DFT results

* IrTaTi$_4$ (#123), (102) facet: r2SCAN surface energy 2.2 J/m²
* Mg$_3$O$_4$Zn (#221), (110) facet: r2SCAN surface energy 1.6 J/m²
* Ca$_2$LiPd$_3$ (#166), (0001) facet: r2SCAN surface energy 1.0 J/m²
* Cu$_2$MgSe$_3$SiTe (#8), (111) facet: r2SCAN surface energy 0.4 J/m²